Calculated properties

The band of the rock of CH3 bonded to C (mixed with the rock of CH2 bonded to C and O; the 3rd highest in wavenumber of 3 such; one mode per cell) at the reacting site after the step O-H* + SiMe3(OEt) → O-SiMe2(OEt)* + CH4 on amorphous SiO2 with 4.1 OH per nm² (1.5 nm² cell) was studied in DFT (PBEsol) (remark: not checked against measurements; one small patch, and a learned potential made the glass; the product may have lower forms), where its infrared band strength per cell for out-of-plane polarisation equals 0.4 km/mol.
self-trapped holes (a peroxide at charge +2) in amorphous Ga-Zn oxide (Ga:Zn = 1:5) (on atoms within a few Å of an O site at the top of the valence band, originally bonded to Zn at 1.90 Å, Zn at 1.98 Å, Zn at 1.98 Å, Zn at 2.01 Å) was studied in DD-PBE0 (remark: a learned potential made the glass; not checked against measurements, and a related check on crystals missed; one site in one model), where its E_c − ε(0/+2) equals 2.19 eV and its ε(0/+2) − E_v equals 1.42 eV.
cation–anion co-doped tetragonal HfO₂ (P42/nmc) with Al on 6.25% of cation sites and H on 3.12% of anion sites (fully relaxed, single Hf₃₀Al₂O₆₂H₂ SQS) was studied in r²SCAN+rVV10 (remark: the tetragonal cell is distorted, and is tetragonal only on average), where its mass per unit volume equals 10.149 g/cm3.
The recoil ejection of N from the surface of β polymorph of Si₃N₄ with 4.5 NH₂ and 4.5 NH per nm² on its (10-10) facet (primary knock-on atom N, 2.70 Å deeper than the outermost atom, 3 N–Si bonds to the slab, directed along the normal toward vacuum, 1.32 nm² cell, 0 K) was studied in r²SCAN molecular dynamics (remark: not checked against measurements; it passes close to another atom; from the kinematics of one elastic head-on hit from behind, so not a sputtering threshold), where its minimum He ion energy needed to transfer the threshold recoil energy equals 24.8 eV, its minimum Ne ion energy needed to transfer the threshold recoil energy equals 17.8 eV, its minimum Ar ion energy needed to transfer the threshold recoil energy equals 22.3 eV, its minimum Kr ion energy needed to transfer the threshold recoil energy equals 35.0 eV, its minimum Xe ion energy needed to transfer the threshold recoil energy equals 49.3 eV and its threshold incident electron energy E_th for knock-on ejection equals 99.9 keV.
Within DFT (PBEsol), the band of the rock of CH3 bonded to Mo and Si (the 2nd highest in wavenumber of 3 such; 2 modes per cell) at the reacting site before the step Cl* + SiMe3* → SiMe3Cl (earlier: SiMe3Cl dissociates at its bond to Cl) on bare Mo(110) (1.1 nm² cell) (remark: not checked against measurements) is found to have an infrared band strength per cell for out-of-plane polarisation of 0.9 km/mol.
Within binary-encounter-Bethe (BEB) theory on G0W0 levels//ωB97X-D3(BJ), gaseous GeMe3(NEtMe) (name: (ethylmethylamino)trimethylgermane) (remark: not checked against measurements) is found to have an E(σ_max) for electron-impact ionization of 70 eV.
A Zn atom (bonded to 4 O; 3.66 Å from the defect) at interstitial H (charge +1; as a hydroxyl; nearest metals In at 2.6 Å, Ga at 2.7 Å, In at 2.7 Å, In at 3.3 Å and In at 3.4 Å) in amorphous indium gallium zinc oxide with an atomic ratio of In:Ga:Zn = 10:1:1 was studied in LAK on r²SCAN geometries (remark: such values missed their lab check; a learned potential made the glass; includes a lasting rearrangement of the glass), where its ⁶⁷Zn NMR quadrupolar coupling parameter C_Q equals 19.1 MHz.
Within HSE06 on r²SCAN+rVV10 geometries, a Pbcn Hf₀.₅Zr₀.₅O₂ (101) slab in vacuum (8 cation layers) (hkl relative to a 4.9 Å × 5.7 Å × 5.2 Å cell, alternating Hf and Zr cation planes, unpassivated) (remark: this method missed its lab check; it may have no barrier to the lower form; only metastable; the k-mesh can miss a band edge) is found to have an ionization energy (IE) from the bulk VBM to the lower of the two faces' vacuum levels of 7.95 eV.